Simulation summary

Task: estimate the HSE result for Sc2InBN4 [R3m].
Answer: calculated electronic band gap 1.83 eV

Q: What does GGA-PBEsol give for ZnMg3S3Se [R3m] (on the lattice of CdMg3S3Se)?
A: The calculated electronic band gap is 1.91 eV.

Q: What does r²SCAN give for SnO2 [Pnma]?
A: The calculated electronic band gap is 1.77 eV.
Experiment gives SnO2 (rutile, P42/mnm) a band gap of 3.7 eV (0 K).

Q: What does HSE give for TaNbGe3As [Cm]?
A: The calculated electronic band gap is 0.00 eV.

Task: estimate the r²SCANh result for Au2 Cs2 Se4 Th1 [#12].
Answer: calculated electronic band gap 2.23 eV

Q: What does r²SCANh give for In1 S6 Y3 [#146]?
A: The calculated electronic band gap is 2.92 eV.

Task: estimate the GW (G0W0@PBEsol) result for Cu1 S1 Se1 Y1 [#35].
Answer: calculated electronic band gap 1.57 eV

Q: What does HISS give for ordered VGe0.5Si1.5 [#38]?
A: The calculated electronic band gap is 0.00 eV.

Q: What does HSE give for Fe1 La1 O3 [#74] (remark: doubtful)?
A: The calculated electronic band gap is 1.82 eV.

Q: What does r²SCAN+D3(BJ)+SOC give for Al2 Ba1 In2 Sr1 [#99]?
A: The calculated electronic band gap is 0.00 eV.

Q: What does HSE give for Hf2 O8 Pb1 Sn1 [#5]?
A: The calculated electronic band gap is 3.51 eV.

Task: estimate the r²SCAN result for O4 Sc1 Ta1 [#119] (under uniaxial strain of -2.25% in the [001] direction, other dimensions fixed).
Answer: calculated electronic band gap 3.17 eV